Calculated properties

formula & space group & case & method & remark & result \\
\hline
tetragonal SnTl$_{2}$Te$_{5}$ & No. 140 & - & r2SCAN+rVV10 & - & Wulff-averaged surface energy 0.35 J/m^2; percentage of total facet area from the dominant form in the equilibrium morphology 29 %; degree of flatness of the equilibrium particle shape 1; particle elongation (Gibbs–Wulff construction) 1.64; Wulff crystal sphericity 0.93; formation energy of a 5-nanometer particle -0.143 eV atom⁻¹ \\
V$_{3}$K$_{2}$O$_{8}$ fresnoite & - & - & r2SCAN+U & - & enthalpy of formation -2.46 eV atom⁻¹ \\
trigonal Cd$_{2}$Hf$_{2}$Sc$_{5}$B$_{12}$ & No. 164 & - & r2SCAN & - & shear modulus G 107 GPa; elastic modulus 261 GPa \\
orthorhombic CuAsSe$_{2}$ (010) & No. 36 & - & r2SCAN+rVV10 & - & surface energy γ 0.18 J/m^2 \\
Zn5I2O12 & P312 & (0001) surface & r2SCAN & may be polar & surface energy γ 1.17 J/m^2 \\
monoclinic PaOI$_{3}$ & No. 12 & - & r2SCAN+rVV10 & - & bulk elastic modulus 19 GPa \\
trigonal Co$_{20}$CsGe$_{6}$ & No. 164 & - & r2SCAN & - & density ρ 7.95 g/cm^3; energy above the lowest-energy combination of other phases 114 meV per atom; E$_{coh}$ 4.34 eV atom⁻¹; density of states at the Fermi energy 0.62 per eV per atom \\
monoclinic Zn$_{12}$Mg$_{3}$GeF$_{32}$ & No. 5 & - & HSE06 & - & calculated E$_{g}$ (with SOC) 4.71 eV \\
HgGeSe & P21/m & (11-1) surface & r2SCAN+rVV10 & perhaps lowered by a distortion & surface energy γ 0.38 J/m^2 \\
monoclinic CoSbAs (100) & No. 14 & - & the study of adsorption in HSE06 (starting from r2SCAN+rVV10's structures) & - & HSE06 adsorption energy of H -0.20 eV \\
rhombohedral AlSi$_{2}$S & No. 166 & - & HSE06 & - & calculated direct band gap 1.83 eV; density ρ 2.14 g/cm^3; energy above the lowest-energy combination of other phases 11 meV per atom \\
cubic InPt (201) & No. 198 & - & r2SCAN & - & surface energy γ 1.12 J/m^2 \\